Computed values

crystal, space group, method, Eb (lowest direct exciton) [eV], lowest dipole-allowed exciton energy [eV], n_BSE(589 nm)
RbCa2Cl5, #71, HSE06+BSE, 0.777, 5.372, 1.807